DFT results

Au2In2Sb (P-3m1) by MS2 (remark: doubtful: it includes the strain energy of another functional's geometry) → heat of formation -0.11 eV atom⁻¹
Ti2Te3 (R-3) by MS-B86bl (remark: doubtful: it includes the strain energy of another functional's geometry) → heat of formation -0.74 eV atom⁻¹
TiMoNiCo₅ (#25) by PBEsol → heat of formation -0.16 eV atom⁻¹
MgSc₂SnO₆ (#146) by PBEsol → heat of formation -2.90 eV atom⁻¹
Al₂Cr₂C₃ (#12) by SevenNet-l3i5 (machine-learned potential) → heat of formation 0.06 eV atom⁻¹
ordered Sn₀.₅Si₀.₅O₂ (#149), P312-type order, 88% pairs of dissimilar atoms by HSE06 → heat of formation -2.15 eV atom⁻¹
CdSiAs2 (Ama2) by WC → heat of formation 0.00 eV atom⁻¹ [expt.: CdSiAs2 (I-42d): formation enthalpy = -74.5 kJ/mol, or -0.193 eV/atom]
scandium orthoniobate (#115) by SevenNet-0 (machine-learned potential) → heat of formation -2.90 eV atom⁻¹